The reaction O-H* + HfCp(NMe2)3 → O-Hf(C5H5)(NMe2)2* + HNMe2 (HfCp(NMe2)3 = (cyclopentadienyl)tris(dimethylamido)hafnium) at a full inhibitor layer of butyl(dimethylamino)dimethylsilane (bound by SiMe2(nBu)(NMe2) + H* → SiC6H15* + C2H7N; 2.1 per nm²), less one molecule per cell, on a-SiO2 with an OH site density of 4.1 sites/nm² (1.45 nm² cell) was studied in r²SCAN+rVV10 (remark: an unconfirmed saddle; one patch of a glass that a learned potential made; the slab has a lower form), where its q_Bader of the reacting O atom at the transition state equals -1.54 e, its q_Bader of the reacting H atom at the transition state equals 0.58 e, its q_Bader of the reacting Hf atom at the transition state equals 2.35 e and its q_Bader of the reacting N atom at the transition state equals -1.23 e.